[Hf(C7H4O3)(H2O)6]²⁺(aq) (square antiprismatic, singlet, ligand bound by 1 carboxyl O and 1 phenolic O; ligand, in any protonation state: salicylate) was studied in ωB97M-V/SMD//B3LYP-D4 with no outer waters, where its Hf–O (ligand phenolic) Wiberg bond order equals 0.75, its WBI(Hf–O_carboxyl) equals 0.60, its minimum hafnium–water Wiberg bond index equals 0.31 and its greatest Hf–Ow Wiberg index among the water ligands equals 0.40.